{"compound": "MgV2O5", "space_group": "Cmcm", "method": "PBEsol", "magnetic moment per atom [μ_B/atom]": 0.25}
{"compound": "CrPSiO", "space_group": "Pmc21, No. 26", "system": "↑↑↓↓ spin order", "method": "PBEsol", "magnetic moment per atom [μ_B/atom]": 0.00}
{"compound": "Ba2CoPtN", "space_group": "P4/mmm, No. 123", "system": "external pressure of 4 GPa", "method": "HISS", "magnetic moment per atom [μ_B/atom]": 0.00}
{"compound": "Fe3CoPt2Ni2", "space_group": "Pmmm, No. 47", "system": "under uniaxial strain of +1.5% in the [100] direction", "method": "r2SCAN", "magnetic moment per atom [μ_B/atom]": 1.62}
{"compound": "Ti2Pt6B", "space_group": "Fm-3m, No. 225", "method": "MS2", "magnetic moment per atom [μ_B/atom]": 0.29}
{"compound": "TiFe2CoNi", "space_group": "P4mm, No. 99", "method": "PBEsol", "magnetic moment per atom [μ_B/atom]": 1.48}
{"compound": "Pd6NiBi", "space_group": "P4/mmm, No. 123", "system": "+2% axial strain along [001] at fixed cross-section", "method": "MS-B86bl", "magnetic moment per atom [μ_B/atom]": 0.26}
{"compound": "Sc3CoAg2", "space_group": "P4/mmm, No. 123", "method": "MGGAC", "magnetic moment per atom [μ_B/atom]": 0.09}